{"formula": "polar orthorhombic (Pca21) ZrO₂ with Pb on 6.25% of the cation sites and compensating vacancies on 3.12% of the O sites", "case": "zero stress, one Zr₃₀Pb₂O₆₂ special quasirandom structure (SQS)", "xc": "r2SCAN+rVV10", "density [g/cm³]": 6.274, "effective polar phonon frequency [cm-1]": 295}
{"formula": "cubic nickel disilicide", "sg": "Fm-3m", "case": "randomly placed interstitial H atoms, 5.8 defects per 100 lattice sites", "xc": "GGA-PBEsol", "density [g/cm³]": 4.85, "volume change from the perfect crystal with as many sites (uncertain by 0.5 points or more) [%]": 0.5}
{"formula": "Hf₀.₅Zr₀.₅O₂:La (6.25 cat%) in the monoclinic P21/c phase with compensating V_O on 1.56% of sites", "case": "epitaxially strained to the (001) plane of the polar phase at +1% biaxial strain, in its own lowest-energy orientation, single Hf₁₅Zr₁₅La₂O₆₃ SQS", "xc": "r2SCAN+rVV10", "density [g/cm³]": 7.827, "effective polar phonon frequency [cm-1]": 324}
{"formula": "cubic IrAl", "sg": "Pm-3m", "case": "randomly placed Al atoms on Ir sites, defect-to-lattice-site ratio 6.1:100, corresponding to 12% of the iridium positions", "xc": "GGA-PBEsol", "density [g/cm³]": 12.2, "volume change from the perfect crystal with as many sites (uncertain by 0.5 points or more) [%]": 1.5}
{"formula": "gadolinium-doped tetragonal ZrO₂ (space group P42/nmc) with Gd on 6.25% of its cation sites and compensating vacancies on 1.56% of its O sites", "case": "zero stress, one Zr₃₀Gd₂O₆₃ special quasirandom structure (SQS)", "xc": "r2SCAN+rVV10", "density [g/cm³]": 6.230, "effective polar phonon frequency [cm-1]": 224}
{"formula": "polar orthorhombic (Pca21) HfO₂ with Lu on 6.25% of the cation sites and compensating vacancies on 1.56% of the O sites", "case": "zero stress, one Hf₃₀Lu₂O₆₃ special quasirandom structure (SQS)", "xc": "r2SCAN+rVV10", "density [g/cm³]": 10.438, "effective polar phonon frequency [cm-1]": 307}
{"formula": "bulk solid Mn(CO)₄(NO)", "case": "molecular solid crystallizing in C2/c, primitive cell containing 2 formula units", "xc": "rev-vdW-DF2", "remark": "the crystal's bond lengths may be wrong, to judge by measurements", "density [g/cm³]": 1.911, "lattice constant along the unique axis [Å]": 6.579, "lowest optical phonon wavenumber at Γ [cm-1]": 36}
{"formula": "dual cation-doped m-ZrO₂ (P21/c) with Gd on 6.25% and Si on 3.12% of cation sites and charge-compensating vacancies on 1.56% of O sites", "case": "zero stress, one Zr₂₉Gd₂SiO₆₃ special quasirandom structure (SQS)", "xc": "r2SCAN+rVV10", "density [g/cm³]": 5.830, "effective polar phonon frequency [cm-1]": 340}
{"formula": "solid Zr(C13H14Si)(NMe2)2 (C13H14Si has SMILES c1c[cH-]c([Si]2(c3cc[cH-]c3)CCC2)c1)", "case": "molecular solid crystallizing in P-1, primitive cell containing 2 formula units", "xc": "rev-vdW-DF2", "density [g/cm³]": 1.480}
{"formula": "ferroelectric Pca21-phase Hf₀.₅Zr₀.₅O₂ with uncompensated V_O (3.12% of O sites)", "case": "(111) growth plane, -2% biaxial strain, disorder represented by a single quasi-random Hf₁₆Zr₁₆O₆₂ supercell", "xc": "r2SCAN+rVV10", "density [g/cm³]": 8.458, "effective polar phonon frequency [cm-1]": 329}
{"formula": "solid Ti(C12H20N)(C7H7) (C12H20N has SMILES CC(C)(C)c1ccc(C(C)(C)C)[n-]1, C7H7 has SMILES C1=CC=C[CH-]C=C1)", "case": "molecular crystal, space group P21/c, Z = 4 in the primitive cell, hypothetical structure based on the Zr analogue", "xc": "rev-vdW-DF2", "density [g/cm³]": 1.255, "lattice constant along the unique axis [Å]": 28.924}
{"formula": "monoclinic (P21/c) ZrO2 with Mg on 3.12% of the cation sites and compensating vacancies on 1.56% of the O sites", "case": "clamped to the polar phase's (111) plane at 0% biaxial strain, in its own lowest orientation, one quasi-random Zr31MgO63 cell", "xc": "r2SCAN+rVV10", "remark": "the monoclinic phase is strongly distorted", "density [g/cm³]": 5.659, "effective polar phonon frequency [cm-1]": 275}
{"formula": "cubic rhodium aluminide", "sg": "Pm-3m", "case": "antisite disorder, LRO parameter 0.91, ordered = 1, random = 0", "xc": "GGA-PBEsol", "density [g/cm³]": 8.12, "volume change from the perfect crystal with as many sites (uncertain by 0.5 points or more) [%]": 1.3}
{"formula": "orthorhombic titanium disilicide", "sg": "Cmcm", "case": "antisite disorder, LRO parameter 0.75, ordered = 1, random = 0", "xc": "GGA-PBEsol", "density [g/cm³]": 4.02, "volume change from the perfect crystal with as many sites (uncertain by 0.5 points or more) [%]": 2.8}
{"formula": "polar orthorhombic (Pca21) HfO₂ with Y on 12.5% of the cation sites and F on 6.25% of the anion sites", "case": "zero stress, one Hf₂₈Y₄O₆₀F₄ special quasirandom structure (SQS)", "xc": "r2SCAN+rVV10", "density [g/cm³]": 9.764, "effective polar phonon frequency [cm-1]": 304}
{"formula": "polar orthorhombic (Pca21) HfO₂ with Dy on 18.8% of the cation sites and compensating vacancies on 4.69% of the O sites", "case": "zero stress, one Hf₂₆Dy₆O₆₁ special quasirandom structure (SQS)", "xc": "r2SCAN+rVV10", "remark": "the polar phase is strongly distorted", "density [g/cm³]": 10.043, "effective polar phonon frequency [cm-1]": 268}